Ti(CH3NCH2)(N(CH3)2) adsorbed on Al-terminated γ-TiAl(110)
functional: rev-vdW-DF2
shortest bond from adsorbate Ti to surface Ti: 2.58 Å
shortest bond from adsorbate Ti to surface Al: 2.70 Å
shortest bond from adsorbate C to surface Al: 2.23 Å
shortest bond from adsorbate N to surface Al: 1.96 Å
Ti-C bond length within the adsorbate: 2.21 Å
longest Ti-N bond length within the adsorbate: 2.11 Å